Task: estimate the r2SCAN+rVV10 result for a stack of two ZnAs2O4 monolayers (remark: this method failed a lab check: normal stiffness).
Answer: out-of-plane interlayer stiffness 85.1 GPa/nm